First-principles data

* IrRhPt10 (I4/mmm, tetragonal): LDA N(E) within ~0.4 eV of EF 1.485 states/eV per atom
* ordered PtNiGe0.5Si0.5 (P4mm, tetragonal): HSE06 N(E) within ~0.4 eV of EF 0.099 states/eV per atom
* La3Y2Ta2O12 (Cm, monoclinic): HSE06 (remark: doubtful: a missing or small moment may come from starting with too little spin, or none) N(E) within ~0.4 eV of EF 0.078 states/eV per atom
* Cd3In2GaBi3S3 (Cm, monoclinic): AM05 N(E) within ~0.4 eV of EF 0.091 states/eV per atom
* HfZrVNi (P4mm, tetragonal): BEEF-vdW N(E) within ~0.4 eV of EF 1.187 states/eV per atom, DOS spin polarization near EF -3.01 %, largest local spin magnetic moment μ_spin 0.677 μ_B
* ZrTiSi (P4/nmm): r2SCAN+D3(BJ) N(E) within ~0.4 eV of EF 0.766 states/eV per atom
* Ni2CuAl (Fmmm, orthorhombic): LDA N(E) within ~0.4 eV of EF 0.385 states/eV per atom
* SnPt3Te8 (C2/m): r2SCAN+D3(BJ)-ATM N(E) within ~0.4 eV of EF 0.325 states/eV per atom